Computed values

Calculations on TiNb4Ge3 in I4/mcm with r2SCAN yield a bulk elastic modulus of 183 GPa.

Calculations on ZnIn2SnAs4 in I-42m with r²SCAN+rVV10 yield a bulk elastic modulus of 62 GPa.